DFT results

r²SCAN predicts that Sc₄Pt₅Cu in P4/mmm has a states at the Fermi level of 0.34 per eV per atom.
r²SCAN predicts that Sc4CuAgGa2 in R-3m has a states at the Fermi level of 0.53 per eV per atom.
r²SCAN predicts that NiRh₂Sn₄ in C2/m has a states at the Fermi level of 0.38 per eV per atom.
r²SCAN predicts that Ti6Ru5Ir in Immm has a states at the Fermi level of 0.24 per eV per atom.
r²SCAN predicts that Sc₂Ir₂Ga in Immm has a states at the Fermi level of 0.44 per eV per atom.
r²SCAN predicts that Sc2ZnIn2 in Amm2 has a states at the Fermi level of 0.51 per eV per atom.
r²SCAN gives Sc₂ZnSi in P2₁/m a states at the Fermi level of 0.73 per eV per atom.
r²SCAN gives YCo₂GaC in Cmcm a states at the Fermi level of 0.53 per eV per atom.
r²SCAN gives Pd₆CuSb₂ in C2/m a states at the Fermi level of 0.38 per eV per atom.
r²SCAN gives Am₅CmN₆ in C2/m a states at the Fermi level of 0.83 per eV per atom.
r²SCAN gives L21 HoCu₂In a states at the Fermi level of 0.32 per eV per atom.
r²SCAN gives Hf₃Zr₂Si₄ in P2₁/c a states at the Fermi level of 0.49 per eV per atom.